N on O's site with added H near the interface of amorphous Al2O3 on bixbyite In2O3(001), 0.1 Å into the bixbyite In2O3 from interface 1
functional: HISS
remark: one site in one model; shallow levels aren't counted; the passivant doesn't stay bonded at the defect; includes a wider rearrangement of the stack
stable defect charge at E$_{F}$ = 0, with E$_{F}$ measured from the VBM of bixbyite In$_{2}$O$_{3}$: 4 e
q$_{stable}$ (E$_{F}$ = E$_{CBM}$ of bixbyite In$_{2}$O$_{3}$): 0.00 e